{"compound": "formation of Al(C2H4)(C2H5)2 and OH from Al(C2H5)3 and a free O atom via gas-phase abstraction", "method": "transition-state theory with Eckart tunneling on PBE0-D3(BJ)//ωB97X-D3(BJ)", "remark": "in ωB97M-V at 300 °C it's limited by collisions, so only an upper bound; overstated, as the saddle lies below the reactants; the pair may be trapped as a complex", "log10 k at 100 °C (high-pressure limit, k in cm³ molecule⁻¹ s⁻¹)": -9.2, "log10 k at 200 °C (high-pressure limit, k in cm³ molecule⁻¹ s⁻¹)": -9.2, "log10 k at 300 °C (high-pressure limit, k in cm³ molecule⁻¹ s⁻¹)": -9.1, "log10 k at 400 °C (high-pressure limit, k in cm³ molecule⁻¹ s⁻¹)": -9.1}
{"compound": "Zr_Si at the CoSi2(111) (Si-terminated)/TaN(0001) (WC-type, Ta-terminated) coincidence interface", "system": "one solute atom per 0.86 nm², with TaN strained -2.2% and -2.2% to fit a 7:12 surface-cell match at 10.9° rotation", "method": "r²SCAN", "remark": "not checked against measurements; an idealized interface, with no sites tried inside the TaN", "E_seg at the most stable segregation site, relative to a substitutional site in bulk CoSi2 (negative if bound) [eV]": -1.30}
{"compound": "yttrium-doped HfO2, antipolar orthorhombic phase (Pbca), 6.25% of cation sites doped, 1.56% of oxygen sites vacant as compensation", "system": "in-plane lattice fixed to the polar phase's (001) plane at +2% biaxial strain, most stable orientation of this phase, one Hf30Y2O63 special quasirandom structure", "method": "r2SCAN+rVV10", "volume per cation site [Å^3]": 33.98, "average biaxial film stress σf (compressive negative) [GPa]": 7.1}
{"compound": "the 180° domain wall on (010) in polar orthorhombic (Pca21) HfO2", "system": "with the tetragonal pattern reversed and the polar layers in register, which is locally Pbca, strained across the polar axis by 0% along a and -1.5% along b", "method": "r2SCAN+rVV10", "remark": "not checked against measurements", "barrier for the whole wall to move one step, with oxygen staying in its cation tetrahedron [mJ/m²]": 625.0, "0 K critical field Ec for uniform domain wall translation without oxygen leaving its cation tetrahedron [MV/cm]": 37, "polarization change across the domain wall, O staying in its cation tetrahedron [μC/cm²]": 113.0}
{"compound": "one N-for-Sc substitution 2.6 Å deep in ScSi(010) with Sc termination", "system": "axes c < a < b, N relaxes off the site", "method": "RPBE on rescaled rev-vdW-DF2 geometries", "remark": "the same calculation in rev-vdW-DF2 missed its lab check on pure metals; reference state: run without spin, though it may be magnetic; reference state: metastable, as the impurity lies lower away from the site", "segregation energy relative to the equivalent site 4.8 Å below the surface (negative if this site is favored) [eV]": -0.27}
{"compound": "amorphous In-Ga-Zn oxide (In:Ga:Zn = 10:1:1)", "system": "In atom (bonded to 5 O; to 6 O without the defect; 2.82 Å from the defect) at interstitial H (charge +1; as a hydroxyl; nearest metals Zn at 2.5 Å, In at 2.8 Å, In at 2.9 Å, In at 3.0 Å and In at 3.0 Å)", "method": "r²SCAN", "remark": "such values missed their lab check, which had only other elements; a learned potential made the glass; the structure isn't a minimum in HSE06; includes a lasting rearrangement of the glass", "¹¹⁵In quadrupolar coupling constant C_Q [MHz]": 269, "asymmetry ηQ of the quadrupole coupling tensor": 0.68}
{"compound": "AlInP2", "space_group": "P-4m2, No. 115", "system": "Cr_In center", "method": "r²SCAN", "QTAIM charge of the Cr atom with the defect in the +1 charge state [e]": 1.14, "QTAIM charge of the Cr atom with the defect in the 0 charge state [e]": 1.11, "QTAIM charge of the Cr atom with the defect in the -1 charge state [e]": 1.02, "QTAIM charge of the Cr atom with the defect in the -2 charge state [e]": 0.84}
{"compound": "CH3CH2OH(ads) → CH3CHOH(ads) + H(ads) on Mo(110) at an O precoverage of 10.7 nm⁻²", "system": "1.12 nm² surface supercell", "method": "harmonic transition-state theory on r2SCAN+rVV10//rev-vdW-DF2", "remark": "the same calculation in rev-vdW-DF2 missed its lab check on clean surfaces' barriers; the layer rearranges into a lower form than its reference; the layer has a lower arrangement that the search missed", "log10(k_rev/s⁻¹) at 300 °C, per site at unit coverages": 2.6}